Calculated properties

When the reaction chd* → cyclo[CH2CHCHCHCHCH]* + H* on Mo(110) precovered with 5.3 Br per nm² (1.12 nm² cell, chd: 1,3-cyclohexadiene) is calculated with rev-vdW-DF2 (remark: this method missed its lab check on clean surfaces' barriers; the layer rearranges into a higher form than its reference, and a lower one may exist; any barrier to entering the layer is left out), the ETS − E(gas-phase reactant) is -1.18 eV.
When the surface reaction CH3CH2OH_ads → CH3CH2O_ads + H_ads on Ru(0001) with 2.9 × 10¹⁴ cm⁻² of preadsorbed CH2CHCH2 (1.02 nm² of surface per periodic cell) is calculated with RPBE//rev-vdW-DF2 (remark: any barrier to entering the layer is left out), the ETS − E(gas-phase reactant) is 0.98 eV.
We ran rev-vdW-DF2 on the elementary step SiH2I2* → SiH2I* + I* on tetragonal WSi2(112) (Si termination) with CO pre-adsorbed at 9.6 per nm² (1.24 nm² of surface per periodic cell) (remark: this method missed its lab check on clean surfaces' barriers; the layer has a lower arrangement that the search missed; the barrier may be too high, as the path starts above the reactants' lowest state; the surface itself rearranges; counts from the reactant's rearranged layer; the top may be too high, as its layer is in a higher form than the reactant's; the search may have missed a lower arrangement of the layer; may include a further rebuilding of the surface; the layer is metastable; only an estimate, as no saddle converged) and found that its ETS − E(gas-phase reactant) is 1.28 eV.
When the reaction Rh(acac)(cod)* → Rh(cyclo[CH2CH2CHCHCH2CHCHCH])(acac)* + H* on Rh(111) precovered with 11.4 Al per nm² (1.57 nm² cell, acac: acetylacetonate, cod: 1,5-cyclooctadiene) is calculated with r2SCAN+rVV10//rev-vdW-DF2 (remark: the same calculation in rev-vdW-DF2 missed its lab check on clean surfaces' barriers; the layer has a lower arrangement that the search missed; the search may have missed a lower arrangement of the layer; the slab's lower magnetic state isn't used), the ETS − E(gas-phase reactant) is -3.10 eV.
We ran rev-vdW-DF2 on Ir(acac)3(ads) → Ir(CH3C(O)CC(CH3)O)(acac)2(ads) + H(ads) on CH3-precovered Ir(211) (5.5 CH3/nm²) (1.82 nm² cell, acac: acetylacetonate) (remark: this method missed its lab check on clean surfaces' barriers; any barrier to entering the layer is left out) and found that its ETS − E(gas-phase reactant) is -0.11 eV.